Calculated properties

Task: estimate the r2SCAN+rVV10 result for Ti13Te24 in P-1.
Answer: volume 26.7 Å³/atom